DFT results

r2SCAN gives a (112)-oriented surface of Ga3Fe3Mn2 (#47) a workfunction of 4.6 eV.
r2SCAN predicts that LiPaO3 (Cmcm) has a computed direct band gap of 3.20 eV.
r2SCAN+rVV10 predicts that ZrHfInLiS6 (#15) has an E_form of -1.5 eV per atom.
r2SCAN+rVV10 gives BaHf6N8 (P2/c) a bulk modulus B of 166 GPa.
r2SCAN gives GaLuBa2Se5 (#36) a G of 21 GPa and a tensile modulus of 52 GPa.
r2SCAN+rVV10 gives NaLiTe (Pnma) a ρ_calc of 3.62 g/cm^3, an energy above the lowest-energy combination of other phases of -25 meV per atom and an atomisation energy per atom of 2.92 eV per atom.
r2SCAN gives a (010)-oriented surface of Al12Ba3Se20 (#31) (remark: on (010), with the saddle 0.45 eV below the gas) a dissociative adsorption barrier of gas-phase NH3 (r2SCAN) of 0.00 eV.
r2SCAN+rVV10 predicts that Sn8AlPt12Sb3Te12 (#1) has a bulk modulus B of 111 GPa.